| Formula | Symmetry | Case | Theory | Remark | Result |
|---|---|---|---|---|---|
| Sc6RuCo (100) | I4/mmm, no. 139 | t_film = 4.4 Å | HSE06 | - | density of states within about 0.2 eV of the Fermi energy 0.523 states/eV per atom; spin polarization near the Fermi level 0.22 %; maximum spin magnetic moment on a single atom 1.631 μ_B |
| RuIr4Co3 | P4/mmm, no. 123 | - | r²SCAN+SOC | - | density of states within about 0.2 eV of the Fermi energy 1.112 states/eV per atom; maximum spin magnetic moment on a single atom 1.958 μ_B; magnitude of the largest atomic orbital magnetic moment 0.078 μ_B |
| Rh3Co4 | R3m | - | r²SCAN | - | density of states within about 0.2 eV of the Fermi energy 1.040 states/eV per atom; spin polarization near the Fermi level -41.02 %; maximum spin magnetic moment on a single atom 2.171 μ_B |
| ScPd (010) | Cmcm, no. 63 | t_film = 9.8 Å | r²SCAN+D3(BJ)-ATM | - | density of states within about 0.2 eV of the Fermi energy 0.684 states/eV per atom |
| MgYPdAg (110) | F-43m, no. 216 | t_film = 16.8 Å | v2-sregTM | - | density of states within about 0.2 eV of the Fermi energy 0.659 states/eV per atom |
| Y3PTe2 | - | (10-10)-oriented slab, film thickness ~11 Å, plane indexed on the ordered lattice, S replacing the outermost Te atoms | MVS | - | density of states within about 0.2 eV of the Fermi energy 0.505 states/eV per atom |
| RhNi3 (111) | Pm-3m, no. 221 | t_film = 8.2 Å | HSE06 | doubtful: the run may have ended in a false, metastable or unconverged electronic or spin state | density of states within about 0.2 eV of the Fermi energy 0.271 states/eV per atom; spin polarization near the Fermi level -24.42 %; maximum spin magnetic moment on a single atom 1.197 μ_B |
| V3Mo3Sb2 | R32 | (10-10) surface, 10.1 Å film | r²SCAN | - | density of states within about 0.2 eV of the Fermi energy 0.783 states/eV per atom |
| NbRu3 | I4/mmm, no. 139 | - | SOGGA | - | density of states within about 0.2 eV of the Fermi energy 1.072 states/eV per atom; Fermi velocity averaged over the Fermi surface 4.544 10⁵ m/s |
| RuI3 | R-3 | sheet, 1 layer | LDA | - | density of states within about 0.2 eV of the Fermi energy 1.455 states/eV per atom |
| PdCd | - | (110)-oriented slab, ~11 Å thick | LDA | - | density of states within about 0.2 eV of the Fermi energy 0.422 states/eV per atom |
| Ra2LuMoO6 | Fm-3m, no. 225 | - | HSE06 | - | density of states within about 0.2 eV of the Fermi energy 0.341 states/eV per atom |
| Sr2Ga3 | Fdd2 | (100) surface, 7.8 Å film | SG4 | - | density of states within about 0.2 eV of the Fermi energy 0.639 states/eV per atom |
| RhZn2Ga | P63/mmc | (0001) surface, 11.9 Å film | optB88-vdW | - | density of states within about 0.2 eV of the Fermi energy 0.488 states/eV per atom |
| FeB-type zirconium monogermanide (001) | - | t_film = 5.4 Å | PBEsol | - | density of states within about 0.2 eV of the Fermi energy 0.599 states/eV per atom |
| NiTe (nickel(II) telluride) | R3m, no. 160 | 2D form, 3-layer slab | mBEEF | - | density of states within about 0.2 eV of the Fermi energy 0.683 states/eV per atom |
| Ca3Ga2Ge2 | Immm, no. 71 | - | PBEsol | - | density of states within about 0.2 eV of the Fermi energy 0.262 states/eV per atom; G_VRH 37.85 GPa; Young's modulus (Voigt–Reuss–Hill average) 91.34 GPa; Poisson's ratio (Voigt–Reuss–Hill average) 0.207; longitudinal sound speed in the polycrystalline material 4.994 km s⁻¹; S-wave velocity of the polycrystalline material 3.037 km s⁻¹ |
| Zr2Si | P-62m | (10-10) surface, 12.7 Å film | AM05 | - | density of states within about 0.2 eV of the Fermi energy 0.919 states/eV per atom |
| ZrAuGe2 (100) | P4/nmm, no. 129 | t_film = 13.6 Å | HSE06 | - | density of states within about 0.2 eV of the Fermi energy 0.452 states/eV per atom |
| Fe5Si | P-3m1 | - | r²SCAN | - | density of states within about 0.2 eV of the Fermi energy 0.697 states/eV per atom; spin polarization near the Fermi level -38.35 %; maximum spin magnetic moment on a single atom 2.562 μ_B |
| TaMoSi2C4 (11-20) | P3m1, no. 156 | t_film = 7.8 Å | HSE06 | - | density of states within about 0.2 eV of the Fermi energy 0.135 states/eV per atom |
| NpAs2 (neptunium diarsenide) | P4/nmm, no. 129 | (100)-oriented surface, t_film = 9.8 Å | LDA | - | density of states within about 0.2 eV of the Fermi energy 2.809 states/eV per atom; spin polarization near the Fermi level 86.41 %; maximum spin magnetic moment on a single atom 3.381 μ_B |
| Ti2ZrMoC4 (11-20) | R3m, no. 160 | t_film = 6.2 Å | r²SCAN | - | density of states within about 0.2 eV of the Fermi energy 0.378 states/eV per atom |
| NiCuSb2 | P-3m1 | - | r²SCAN | - | density of states within about 0.2 eV of the Fermi energy 0.357 states/eV per atom; Fermi velocity averaged over the Fermi surface 7.716 10⁵ m/s |
| La2Pd3Zn6 | P-62m | (10-10) surface, 19.8 Å film | mTASK | - | density of states within about 0.2 eV of the Fermi energy 0.426 states/eV per atom |
| MgAuSb | F-43m | (110) surface, 13.7 Å film | PBEsol | - | density of states within about 0.2 eV of the Fermi energy 0.211 states/eV per atom |
| U3Si (triuranium silicide) | I4/mcm, no. 140 | (101)-oriented surface, t_film = 4.8 Å | r²SCAN | - | density of states within about 0.2 eV of the Fermi energy 2.245 states/eV per atom |
| Pt5Zn4Ga | P4/mmm, no. 123 | - | HISS | - | density of states within about 0.2 eV of the Fermi energy 0.177 states/eV per atom |
| IrRh4Al5 (110) | P4/mmm, no. 123 | t_film = 8.4 Å | r²SCAN+D3(BJ)+SOC | - | density of states within about 0.2 eV of the Fermi energy 0.373 states/eV per atom |
| YScCu | P4/nmm, no. 129 | - | LDA | - | density of states within about 0.2 eV of the Fermi energy 1.257 states/eV per atom |
| Mg5In (10-10) | R32, no. 155 | t_film = 4.7 Å | WC | - | density of states within about 0.2 eV of the Fermi energy 0.594 states/eV per atom |
| Ta2WC3 (001) | I4/mmm, no. 139 | t_film = 13.2 Å | HSE06 | - | density of states within about 0.2 eV of the Fermi energy 0.327 states/eV per atom |